We ran RPBE//rev-vdW-DF2 on cyclo[CH2CHCHCHCHCH] adsorbed on Ru/Si-terminated CsCl-type RuSi(110) precovered with 14.4 Si per nm² (periodic surface cell of 0.97 square nanometres) (remark: the same calculation in rev-vdW-DF2 missed its lab check on clean surfaces) and found that its ΔE_form (ref. CH₄(g) and H₂(g)) is 7.52 eV and its change in E_ads with respect to the pristine surface (positive = less strongly bound) is -0.11 eV.

When interstitial Be at the perfect screw dislocation in Si (space group Fd-3m) (Burgers vector 1/2⟨110⟩, line along ⟨110⟩, core structure: glide set, reconstructed with a double period, one defect per 15.4 Å of line) is calculated with r²SCAN, the nearest-neighbor distance of Be in bulk, q = +1 is 2.29 Å, the net charge on the beryllium atom from Löwdin population analysis, for the bulk defect with total charge +1 is 1.52 e and the Hirshfeld magnetic moment of Be in the bulk in charge state +1 is 0.21 μB.

When an O atom (bonded to 2 In and 2 Zn at 1.95 to 2.14 Å) in amorphous InZnO_x (In/Zn = 2/1) (quenched structure 8, no defects) is calculated with r²SCAN (remark: such values missed their lab check; a learned potential made the glass), the C_Q (e²qQ/h) of ¹⁷O is 1.34 MHz and the EFG asymmetry parameter η is 0.62.

We ran B3LYP-D4/C-PCM on the third transition structure of water cleaving the Si-O bond of Si(OH)₂F-OSiH₃ (SiO₂ cluster model) in aqueous solution (4 further explicit waters, in pure water, associative path; at this point: H transfer) and found that its silicon–oxygen separation along the bond to the leaving group is 1.866 Å and its abs(ν_imag) is 416 cm-1.

When Fe adatom on a freestanding h-BN monolayer is calculated with rev-vdW-DF2 (remark: the conduction band edge is a weakly bound state; such values missed their lab check), the donor level (0/+) below Ec is 3.58 eV and the acceptor level (-/0) below Ec is 0.47 eV.

We ran ωB97M-V without VV10//ωB97X-D3(BJ) on gaseous Co(acac)(C4H6) (name: (acetylacetonato)(butadiene)cobalt) (remark: not checked against measurements; spin-contaminated) and found that its isotropic static electronic polarizability is 22.1 Å³.

We ran r²SCAN-D4/SMD//B3LYP-D4 on the aqueous oxidation of the Si-B bond of SiH2(OH)-BH3⁻ (a cluster model of boron-doped silicon) by peracetic acid with HF (one-step oxidation by 1 molar preassociated etchant with 3 added explicit waters) (remark: this method missed its lab check; another of the molecules may react from a side branch more easily) and found that its ΔG‡ at 25 °C (maximum rise in G from the reactants or any prior minimum) is 44.6 kJ/mol and its log10(k_Eyring/s⁻¹) per bond at 25 °C with 1 mol/L pre-associated etchant is 5.0.

We ran RPBE//r²SCAN+rVV10 on the reaction NH2* + H* → NH3(g) (recombinative desorption) at two neighbouring top atoms (Ga-NH2 and Ga-H) on Al₀.₅Ga₀.₅N(0001) otherwise covered with H (top layer 75% H-covered, surface cell of 1.02 nm²) (remark: not checked against measurements; one random arrangement of the alloy; the surface rearranged as it relaxed) and found that its desorption energy of the gas-phase product is 1.30 eV.

When MoF adsorbed on Si-terminated Mo3Si(110) precovered with 14.8 Si per nm² (1.35 nm² cell) is calculated with RPBE//rev-vdW-DF2 (remark: the same calculation in rev-vdW-DF2 missed its lab check on clean surfaces; the surface itself rearranges; the layer has a lower arrangement that the search missed), the formation energy E_f with respect to solid molybdenum and gaseous HF and H₂ is -0.80 eV and the change in E_ads with respect to the pristine surface (positive = less strongly bound) is -0.38 eV.

When the recoil ejection of O from the surface of unpassivated a-InGaZnO₄ (surface-normal outward recoil, Er = 8.014 eV, O with 1 O-Zn / 2 O-Ga bonds to the surface, 0.90 Å below the topmost atom, lateral cell 1.16 nm², 0 K, one trajectory) is calculated with r²SCAN molecular dynamics (remark: a learned potential made the glass), the instantaneous restoring force experienced by O at time 5.57 fs is 3.51 eV/Å, the instantaneous restoring force experienced by O at time 11.88 fs is 5.53 eV/Å, the instantaneous restoring force experienced by O at time 18.79 fs is 5.18 eV/Å, the instantaneous restoring force experienced by O at time 31.23 fs is 1.20 eV/Å, the instantaneous restoring force experienced by O at time 47.81 fs is 0.54 eV/Å and the instantaneous restoring force experienced by O at time 68.81 fs is 0.19 eV/Å.

We ran r²SCAN on a C3≡Si• dangling bond near the SiO₂/4H-SiC(112̄0) interface (0.8 Å into the 4H-SiC from interface 1, total charge 0, reaction: Si-H + HF → Si-F + H2) (remark: one path at one site in one model; not checked against measurements) and found that its energy barrier from the initial state to the transition state is 1.97 eV, its activation energy for the reverse reaction, Ea,r is 1.43 eV and its energy difference between final and initial states, E_f − Ei is 0.54 eV.

When one impact of a neutral 50 eV Ar atom on monoclinic-phase HfO₂(1̄11) without adsorbates (polar angle 30° from the surface normal, flight line 1.97 Å from O 1.0 Å down from the top and 0.48 Å from Hf 1.5 Å down from the top, slab temperature 0 K, depth = distance below the highest host atom, negative if above) is calculated with r²SCAN molecular dynamics (remark: one trajectory, not a mean), the increase in potential energy at t = 0.8 fs is -0.02 eV, the increase in potential energy at t = 5 fs is -0.02 eV, the increase in potential energy at t = 9.2 fs is 0.02 eV, the increase in potential energy at t = 13.4 fs is 0.23 eV, the increase in potential energy at t = 17.6 fs is 1.05 eV and the increase in potential energy at t = 21.9 fs is 5.60 eV.

When the band of the antisymmetric deformation of CH3 bonded to three Mo (2 modes per cell) at the reacting site before the step Me* + H* → CH4 (earlier: CH4 dissociates at a bond to H) on bare molybdenum (110) substrate (slab model with a cell area of 1.1 nm²) is calculated with rev-vdW-DF2 (remark: such values missed their lab check in r2SCAN+rVV10), the mean harmonic wavenumber weighted by IR intensity is 1266 cm-1.

We ran r²SCAN on HSE06 geometries on a zirconium–lithium defect pair (Zr_Ga–Li_Ga) in beta-gallium(III) oxide (charge +1, spin 1, on the Ga site with 4 O at a mean 1.84 Å and the Ga site with 6 O at a mean 2.00 Å, about C1 symmetry, nucleus: O with 1 Li at 1.95 Å and 2 Ga at 2.01 to 2.02 Å, with the most spin) and found that its ¹⁷O quadrupolar coupling constant CQ is -13.4 MHz and its spin density integrated over the atom's Voronoi cell is 0.857 electrons.

We ran PBEsol on wurtzite AlN co-doped with 12.5% Mg and 12.5% Zr on the cation sublattice, with the dopants restricted to every other basal plane (no applied stress, Al₃₆Mg₆Zr₆N₄₈ supercell, polarization reversed uniformly by way of the layered hexagonal phase) (remark: the same calculation in r2SCAN+rVV10 missed its lab check; real films switch at far lower fields) and found that its forward-switching intrinsic Ec, from the steepest gradient of the energy–polarization path is 19.0 MV/cm and its ideal coercive field from the steepest point of the switching energy profile, backward is 19.0 MV/cm.

When the reaction of adsorbed HI with adsorbed Cl to give adsorbed HCl and adsorbed I on Ir(111) pre-covered with 7.8 Cl atoms per nm² (periodic surface cell of 1.03 square nanometres) is calculated with harmonic transition-state theory on RPBE//rev-vdW-DF2 (remark: the layer rearranges into a higher form than its reference, and a lower one may exist; the barrier may be too high, as the path starts above the reactants' lowest state; the search may have missed a lower arrangement of the layer), the log₁₀(k1/s⁻¹), forward step, per site with θ = 1 for each adsorbed reactant, T = 200 °C is 0.6, the log₁₀(k1/s⁻¹), forward step, per site with θ = 1 for each adsorbed reactant, T = 300 °C is 2.6, the log₁₀(k1/s⁻¹), forward step, per site with θ = 1 for each adsorbed reactant, T = 400 °C is 4.0 and the lg(k_rev/s⁻¹) at 300 °C, site-normalised, unit coverages is -9.7.

When an individual silver atom adsorbed on the (110) surface of copper under an equibiaxial compressive strain of 3% is calculated with r²SCAN+rVV10 (remark: not checked against measurements), the surface migration energy by the hopping mechanism, easiest direction is 0.280 eV, the hopping diffusion barrier E_hop along the next-easiest direction after the easiest is 0.911 eV and the activation energy for adatom exchange with a surface atom is 0.317 eV.

When gallium ad-atom on a single freestanding sheet of 2H-phase MoTe₂ is calculated with rev-vdW-DF2 (remark: not checked against measurements), the uncharged defect formation energy with solid gallium as the reservoir is 1.36 eV.

When the aqueous cleavage of the Al-N bond of Al(NH₂)₂(NH₃)-NHAl(NH₂)₂(NH₃) (a cluster model of AlN) by H₂O₂ (keeping its O-O bond) (3 addl. explicit H2O, 1 M etchant, alt. path (not lowest found), ligand association at the metal first) is calculated with LC-ωPBE-D3(BJ)/SMD//B3LYP-D4 (remark: this method missed its lab check; the metal has fewer neighbors than in many solids, so may react far more easily than its film; the metal may hold too few waters; ωB97M-V's barriers on metals are below measured ones; forms with a further bridge, which can be much lower, were left out), the ΔG‡ at 25 °C (maximum rise in G from the reactants or any prior minimum) is 59.8 kJ/mol.

We ran r²SCAN on an O atom (bonded to 4 In at 2.14 to 2.20 Å) in amorphous In2O3 (defect-free, quenched sample 7) (remark: such values missed their lab check; a learned potential made the glass) and found that its C_Q (e²qQ/h) of ¹⁷O is 2.58 MHz and its EFG asymmetry parameter η is 0.32.

We ran TASK on r²SCAN+rVV10 geometries on 2H-MoSe₂:P (P63/mmc, [P] = 3.2×10²⁰ cm⁻³, 1% of Se sites) (layered bulk, neutral dopants in a periodic supercell, undoped r2SCAN+rVV10 lattice parameters, without SOC) (remark: not checked against measurements) and found that its spectral weight retained by the unfolded band at EF is 60 %, its P-derived fraction of the band at the Fermi level EF is 8.2 % and its host band weight on the substitution site before doping (at the Fermi surface) is 0.3 %.

We ran r²SCAN on r²SCAN+rVV10 geometries on a Zr atom (in a molecule with no bond to the surface; bonded to 3 N and 5 C) of intact adsorbed ZrCp(NMe2)3 on α-cristobalite SiO2(101) with 2.4 OSiMe3 and 2.4 OH per nm² (coverage 0.61 per nm²) (remark: one of several forms of this termination) and found that its ground-state q_Bader(Zr) is 2.27 e, its final-state Bader charge of Zr, including the core-hole charge is 2.14 e and its Bader electrons gained by the adsorbate upon core-hole creation (overestimates the charge transfer) is 0.05.

When a recoiling Al atom in aluminum antimonide (AlSb) (space group No. 216) (individual trajectory, 144-atom cell, T = 0 K, struck atom bound to 4 Sb atoms and given 14.3 eV of kinetic energy, directed about 3° from [100] and 53° from the direction of a bonding partner, Sb atom 4.7 Å forward along the recoil axis at a lateral offset of 2.0 Å) is calculated with r²SCAN molecular dynamics, the final N_vac(Al) is 1, the final N_vac(Sb) is 0.00, the number of displaced atoms remaining (interstitial, off-site or antisite) is 1, the N_repl (same-species replacements) is 1 and the final displacement of the primary knock-on atom is 6.1 Å.

We ran optB86b-vdW on r²SCAN geometries on nickel diffusion by exchange with a vacancy in vanadium aluminum carbide (V₂AlC) (space group No. 194) (on the Al sublattice, in a pair with one Al vacancy) (remark: not checked against measurements; activation energies built on it missed their lab check) and found that its in-plane migration barrier, (001) plane is 0.80 eV and its highest transition-state energy among the impurity hops, referenced to the ground-state impurity–vacancy complex is 0.80 eV.

We ran r²SCAN+rVV10 on a loss peak (mostly the rock of CH3 bonded to N) in the infrared difference spectrum (after less before, reacting groups only, field normal to the surface, 20 cm-1 line width) of the step N-Hf(NH2)(NMe2)2* + NH3 → N-Hf(NH2)2(NMe2)* + HNMe2 (earlier: Hf(NMe2)4 binds at N-H and loses NMe2 as HNMe2, then NH3 replaces the grafted group's NMe2 with NH2, releasing HNMe2) on (0001) surface of β-Si₃N₄ bearing 6.0 NH₂ and 6.0 NH per square nanometer (slab model with a cell area of 1.5 nm²) (remark: such values missed their lab check in r2SCAN+rVV10; the product may have lower forms) and found that its vibrational frequency in the harmonic approximation is 1269 cm-1.

When the first transition state in the aqueous cleavage of the Si-Si bond of Si(SiH₃)(OH)₂-SiH₃ (a cluster model of silicon) by HF (6 further explicit waters, etchant at 1 mol/L, associative path; at this point: Si-F forms) is calculated with ωB97M-V/SMD//B3LYP-D4, the Wiberg bond order (WBO) of the silicon–silicon bond to the leaving group is 0.93, the central Si atomic charge (IAO) is 1.07 e, the IAO charge on the leaving Si is 0.35 e and the Si-F Wiberg bond order (forming bond) is 0.16.

We ran DD-PBE0 on HSE06 geometries on yttrium-site titanium in bixbyite yttria (charge +2, spin 1/2, on the Y site with 6 O at a mean 2.28 Å, about C1 symmetry, nucleus: Ti with 5 O at 1.85 to 2.13 Å, part of the defect, 2.93 Å from the atom with the most spin) and found that its spin density integrated over the atom's Voronoi cell is -0.015 electrons.

We ran HSE06 on fluorine incorporated in place of oxygen in an amorphous oxide of In, Ga and Zn in the atomic ratio 1:1:4 (remark: a learned potential made the glass; not checked against measurements; a lower hop is often missed; one hop doesn't show how mobile it is) and found that its SD of the lowest hop barrier over sites, F hopping at charge +1 is 0.65 eV.

We ran r²SCAN on a free-standing 1.1 nm thick (100) film of copper dialuminide (CuAl₂) (space group No. 140) ([001] transport at 300 K, 11-atomic-layer slab with two Al-terminated surfaces, each cleaved 1.09 Å above the underlying Al layer, top side carrying an ordered O adlayer of 3.5 × 10¹⁴ atoms/cm²) (remark: not checked against measurements; partly reconstructed from the ideal cut) and found that its G_ball/W (ΔEF = -0.2 eV) is 7.07 G₀/nm, its G_ball/W (ΔEF = -0.1 eV) is 7.05 G₀/nm, its G_ball/W (ΔEF = +0.1 eV) is 6.81 G₀/nm and its G_ball/W (ΔEF = +0.2 eV) is 7.06 G₀/nm.

We ran r²SCAN+rVV10 on a Ru atom (in a molecule with no bond to the surface; bonded to 10 C) of intact adsorbed Ru(EtCp)2 on hydroxylated α-Al2O3(0001), with 15.3 bridging OH per nm² (coverage 0.73 per nm²) and found that its minimum bond distance r_min(Ru–C) is 2.17 Å, its length of the longest ruthenium–carbon bond is 2.20 Å and its height relative to the topmost heavy atom of the surface before adsorption is 3.9 Å.

When the gas-phase reaction TiBr₃I + HI → TiBr₂I₂ + HBr is calculated with r²SCAN-D4//ωB97X-D3(BJ) (remark: the same calculation in ωB97M-V missed its lab check on transition metals' reaction enthalpies), the enthalpy of reaction at 298 K is 11.1 kJ/mol.

When interstitial hydrogen in amorphous indium gallium zinc oxide (In:Ga:Zn = 4:1:1) (174-atom supercell, sample 5) is calculated with r²SCAN + transition-state theory (remark: a learned potential made the glass; the activation energy is too high, to judge by measurements), the log D0 (base 10, D0 in cm²/s) from the Arrhenius relation D = D0 exp(-Ea/kT), q = +1, 100 to 400 °C is -1.8.